According to r²SCAN+rVV10, a shorted capacitor of tetragonal (P4mm) PbTiO3 (001) on SrO-ended SrRuO3(001) and under Ir(001) (17 cation planes thick, ending in TiO2, cubic perovskite SrRuO3 and fcc Ir strained to fit the film, abrupt single-domain model, polarized away from the top interface, reached by spontaneous reversal from the opposite polarity, planes counted from the interface that the polarization points away from) (remark: not checked against measurements) has a plane-resolved DOS at E = E_F in cation plane no. 7 of 0.00012 per eV per cation, a plane-resolved DOS at E = E_F in cation plane no. 8 of 6e-05 per eV per cation, a plane-resolved DOS at E = E_F in cation plane no. 9 of 0.0028 per eV per cation, a plane-resolved DOS at E = E_F in cation plane no. 10 of 0.00040 per eV per cation, a plane-resolved DOS at E = E_F in cation plane no. 11 of 0.036 per eV per cation and a plane-resolved DOS at E = E_F in cation plane no. 12 of 0.0017 per eV per cation. According to r²SCAN+rVV10, a short-circuited stack of SrO-ended SrRuO3(001) bottom electrode, tetragonal P4mm BaTiO3 (001) film and SrO-ended SrMoO3(001) top electrode (17 cation planes thick, ending in TiO2, cubic perovskite SrRuO3 and cubic perovskite SrMoO3 strained to fit the film, abrupt single-domain model, polarized away from the top interface, planes counted from the interface that the polarization points away from) (remark: not checked against measurements) has a plane-resolved DOS at E = E_F in cation plane no. 7 of 1.8e-05 per eV per cation, a plane-resolved DOS at E = E_F in cation plane no. 8 of 2.1e-07 per eV per cation, a plane-resolved DOS at E = E_F in cation plane no. 9 of 4.6e-06 per eV per cation, a plane-resolved DOS at E = E_F in cation plane no. 10 of 1.7e-07 per eV per cation, a plane-resolved DOS at E = E_F in cation plane no. 11 of 2.8e-05 per eV per cation and a plane-resolved DOS at E = E_F in cation plane no. 12 of 1.8e-06 per eV per cation. According to r²SCAN+rVV10, a short-circuited RuAl(001)/Al0.67Sc0.33N(0001)/RuAl(001) capacitor with a wurtzite film and Ru-terminated electrodes (8 cation planes thick, ordered alloy with zigzag chains of the rarer cation, CsCl-type RuAl strained to fit the film, abrupt single-domain model, polarized from bottom to top, with one N moved from the film's outermost layer into the electrode at the bottom interface, one per 83 Å², neutral cell, planes counted from the interface that the polarization points away from) (remark: not checked against measurements; the electrode is strained by up to 5.5%) has a plane-resolved DOS at E = E_F in cation plane no. 7 of 0.0076 per eV per cation and a plane-resolved DOS at E = E_F in cation plane no. 8 of 0.034 per eV per cation. According to r²SCAN+rVV10, (001)-oriented polar orthorhombic Hf0.5Zr0.5O2 (space group Pca2_1) between short-circuited titanium-terminated TiN(111) electrodes (8 cation planes thick, ordered alloy, rock-salt TiN strained to fit the film, abrupt single-domain model, polarization counted from cubic fluorite, polarized from bottom to top, with one added O atom between cation planes 6 and 7 from the bottom, one per 79 Å², neutral cell, planes counted from the interface that the polarization points away from) (remark: not checked against measurements; the film became distorted at an interface) has a plane-resolved DOS at E = E_F in cation plane no. 7 of 0.057 per eV per cation and a plane-resolved DOS at E = E_F in cation plane no. 8 of 0.33 per eV per cation. At the r²SCAN+rVV10 level, (001)-oriented polar orthorhombic Hf0.5Zr0.5O2 (space group Pca2_1) between short-circuited hafnium-terminated HfN(111) electrodes (8 cation planes thick, ordered alloy, rock-salt HfN strained to fit the film, abrupt single-domain model, polarization counted from cubic fluorite, polarized from bottom to top, with one O moved from the film's outermost layer into the electrode at the bottom interface, one per 79 Å², neutral cell, planes counted from the interface that the polarization points away from) (remark: not checked against measurements; the electrode is strained by up to 5.3%; the film became distorted at an interface) shows a plane-resolved DOS at E = E_F in cation plane no. 7 of 0.065 per eV per cation and a plane-resolved DOS at E = E_F in cation plane no. 8 of 0.40 per eV per cation. According to r²SCAN+rVV10, (001)-oriented polar orthorhombic Hf0.5Zr0.5O2 (space group Pca2_1) between short-circuited oxygen-terminated RuO2(100) electrodes (8 cation planes thick, ordered alloy, rutile RuO2 strained to fit the film, abrupt single-domain model, polarization counted from cubic fluorite, with 1 O added for each outermost cation at its top interface, polarized toward the top interface, planes counted from the interface that the polarization points away from) (remark: not checked against measurements) has a plane-resolved DOS at E = E_F in cation plane no. 7 of 0.0038 per eV per cation and a plane-resolved DOS at E = E_F in cation plane no. 8 of 0.035 per eV per cation. At the r²SCAN+rVV10 level, a wurtzite Al0.75Y0.25N(0001) thin-film capacitor with its top and bottom Ni(111) electrodes shorted together (single-domain ordered alloy film of 8 cation planes, less abundant cation in zigzag chains, atomically sharp contacts to fcc nickel strained to the film, first plane at the interface P points away from) (remark: not checked against measurements) shows a plane-resolved DOS at E = E_F in cation plane no. 7 of 0.0082 per eV per cation and a plane-resolved DOS at E = E_F in cation plane no. 8 of 0.029 per eV per cation.